Calculated properties

According to r²SCAN, the V(Ti)^× defect (next to 4 Ni, 6 Si and 2 Ti) in Ni3Ti3HfSi5 [Pm] (24-atom cell) has a mean outward shift of the defect site's first shell of neighbours of -0.025 Å and a largest shift of a host atom of 0.970 Å.
At the r²SCAN level, the Sn(La)^× defect (next to 1 P, 2 Sn and 3 Te) in SnLa4PTe2 [P2/m] (32-atom cell) shows a mean outward shift of the defect site's first shell of neighbours of 0.019 Å and a largest shift of a host atom of 0.117 Å.
According to r2SCAN+D3(BJ), the V(W)^× defect (site 3 of 3) in W3NbS6Se2 [P3m1] (48-atom cell) has a mean outward shift of the defect site's first shell of neighbours of -0.001 Å and a largest shift of a host atom of 0.144 Å.
At the r2SCAN+rVV10 level, the V(Se)^× defect (site 2 of 5) in W3TaSe5Te3 [P3m1] (48-atom cell) shows a mean outward shift of the defect site's first shell of neighbours of -0.058 Å and a largest shift of a host atom of 0.105 Å.